First-principles data

With HISS, we obtain for an As dangling bond (backed by one As, one Ga and one In) with S in place of the As near the interface of Al2O3 on As-terminated In0.5Ga0.5As(001) (0.9 Å into the In0.5Ga0.5As from interface 1, the upper As-terminated (001) face of In0.5Ga0.5As against Al2O3) (remark: one site in one model; not checked against measurements) a passivation reaction energy (negative if exothermic) exchanging atoms with orthorhombic S8 and grey As (Fermi level at mid-gap of In0.5Ga0.5As) of -0.95 eV.